DFT results

| formula | space group | system | theory | calculated VBM–CBM gap [eV] |
|---|---|---|---|---|
| RbPbBr3 | R-3c, No. 167 | - | DD-RSH-CAM | 3.64 |
| In3AsS3 | Cm, No. 8 | - | DFT-HSE06 | 1.23 |
| Mg2CdZnS4 | P3m1, No. 156 | -1.2% (0001) biaxial strain | GW (G₀W₀@r²SCAN) | 3.30 |
| Zr6RuC | P-1, No. 2 | - | DFT-PBEsol | 0.00 |
| AuCu2Li | I-4m2, No. 119 | - | WC | 0.00 |
| Ba2ZnAl | Imm2, No. 44 | - | SCAN+rVV10 | 0.00 |
| Ta2Nb2TiN5 | P-6m2 | - | LAK | 0.00 |
| BaSrGe2Se4 | P2/m, No. 10 | in the BaSrSn2Se4 lattice | DFT-HSE06 | 1.87 |